Task: estimate the RPBE result for an As• defect bonded to one each of Al, Ga and In near the Al2O3/In0.5Ga0.5As(001) (As-terminated) interface (1.1 Å into the In0.5Ga0.5As from interface 1, the upper As-terminated (001) face of In0.5Ga0.5As against Al2O3, total charge 0, reaction: As-H + H2O → As-OH + H2) (remark: one path at one site in one model; an end point may not be fully relaxed; may include a change elsewhere in the stack; more than one step, with one saddle converged; not checked against measurements).
Answer: saddle-point energy measured from the neutral passivated site and a gas-phase H<sub>2</sub>O molecule at infinite separation 2.40 eV